PO adsorbed on Al-terminated RuAl(100) was studied in r²SCAN+rVV10//rev-vdW-DF2 (remark: the same calculation in rev-vdW-DF2 missed its lab check), where its formation energy E_f with respect to gaseous H2O, PH3 and H2 equals -1.46 eV.

Within optB86b-vdW on r²SCAN geometries, a neutral Si-site vacancy in TiSi2 [Fddd] (remark: not checked against measurements) is found to have an E_form vs. elemental bulk Si of 2.54 eV.

RhI adsorbed on Si-terminated MnP-type RhSi(011) (axes b < a < c) was studied in RPBE//rev-vdW-DF2 (remark: the same calculation in rev-vdW-DF2 missed its lab check), where its reaction energy of formation from solid rhodium, gaseous HI and gaseous H2 equals -0.95 eV.

Within HISS, nitrogen substituting for oxygen in amorphous indium gallium zinc oxide (In:Ga:Zn = 1:3:2) (at an O site originally bonded to Ga at 1.84 Å, Ga at 1.85 Å, Zn at 1.99 Å, Fermi level at the conduction band minimum, against ½N2 and ½O2) (remark: a learned potential made the glass; not checked against measurements, and a related check on crystals missed; a single hole may be bound too weakly; one site in one model) is found to have an E^f (q = 0) of 4.60 eV.

CH3CH2CH2CH/Al3Ti(110) (Al-terminated) was studied in r²SCAN+rVV10//rev-vdW-DF2 (remark: the same calculation in rev-vdW-DF2 missed its lab check), where its formation energy with CH4(g) and H2(g) as reference states equals 3.04 eV.

Within HISS, N on O's site in amorphous In-Ga oxide (In:Ga = 1:1) (at an O site originally bonded to Ga at 1.90 Å, Ga at 1.92 Å, In at 2.24 Å, Fermi level at the conduction band minimum, against ½N2 and ½O2) (remark: a learned potential made the glass; not checked against measurements, and a related check on crystals missed; a single hole may be bound too weakly; one site in one model; may include the glass's own relaxation) is found to have an E^f (q = 0) of 4.38 eV.

Within RPBE on r²SCAN geometries, a neutral Nb vacancy in NbN [P-6m2] (rich limits set by the pure elements or spontaneous vacancies, ignoring other compounds) (remark: not checked against measurements) is found to have a Nb-rich formation energy of 3.07 eV and a N-rich formation energy of 1.17 eV.

Within hybrid DFT (HSE06), a molecule of N2 occupying an interstice in an amorphous oxide of Ga and Zn in the atomic ratio 5:1 (at a site beside a void where it rests at charge 0 as an N2 molecule, with N bonded to no metal, and N bonded to no metal, Fermi level at the conduction band minimum, against N2 gas) (remark: a learned potential made the glass; not checked against measurements; without dispersion; one site in one model) is found to have an E^f (q = 0) of 1.11 eV.

a peroxide-type STH defect (q = +2) in a-InGaZnO (In/Ga/Zn = 1/3/6) (on atoms within a few Å of an O site at the top of the valence band, originally bonded to Ga at 1.86 Å, Zn at 1.92 Å, In at 2.11 Å, Fermi level at the conduction band minimum, against the perfect film) was studied in DD-PBE0 (remark: a learned potential made the glass; not checked against measurements, and a related check on crystals missed; one site in one model), where its E^f (q = +2) equals 5.30 eV.

chlorine substituting for oxygen in amorphous indium gallium oxide with In:Ga = 1:5 (at an O site originally bonded to Ga at 1.85 Å, Ga at 1.86 Å, In at 2.18 Å, Fermi level at the conduction band minimum, against ½Cl2 and ½O2) was studied in HISS (remark: a learned potential made the glass; not checked against measurements; one site in one model; includes a lasting rearrangement of the glass), where its E^f (q = -1) equals 3.36 eV.

Within r²SCAN+rVV10//rev-vdW-DF2, NiCp adsorbed on Al/Ni-terminated NiAl(110) precovered with 3.7 I per nm² (1.64 nm² cell) (remark: the same calculation in rev-vdW-DF2 missed its lab check on clean surfaces) is found to have a reaction energy of formation from solid nickel, gaseous CH4 and gaseous H2 of 5.51 eV.

Within DFT (r2SCAN), an O vacancy near the interface of HfO2/SiO2 on the Si(001) substrate (4.5 Å into the amorphous HfO2 from interface 2, the first interface of SiO2 with HfO2, at a site bonded to 3 Hf, Fermi level at the VBM of Si, against O2 molecules) (remark: one site in one model; a nearby site is lower; a lower state of another sort isn't counted; not converged with the cell's size; not checked against measurements) is found to have a defect formation energy E_f for q = +1 of 5.73 eV.